DFT-r2SCAN gives Ba3SrMg2Si4O14 [Cm] a Kurtz–Perry effective second-harmonic generation coefficient d_KP of 0.18 pm/V, a d_max for E(2ω) ∥ E(ω) of 0.27 pm/V and a Miller's rule coefficient Δ of 0.032 pm/V.
DFT-r2SCAN predicts that GaAl4Sb5 [Imm2] has a Kurtz–Perry effective second-harmonic generation coefficient d_KP of 76.1 pm/V, a d_max for E(2ω) ∥ E(ω) of 107 pm/V and a Miller's rule coefficient Δ of 0.078 pm/V.
DFT-r2SCAN gives TaNbO5 [Cc] a Kurtz–Perry effective second-harmonic generation coefficient d_KP of 7.92 pm/V, a d_max for E(2ω) ∥ E(ω) of 15.9 pm/V and a Miller's rule coefficient Δ of 0.116 pm/V.
DFT-r2SCAN predicts that BaBi(SeO3)2Cl [Cmc21] has a Kurtz–Perry effective second-harmonic generation coefficient d_KP of 2.81 pm/V, a d_max for E(2ω) ∥ E(ω) of 6.56 pm/V and a Miller's rule coefficient Δ of 0.105 pm/V.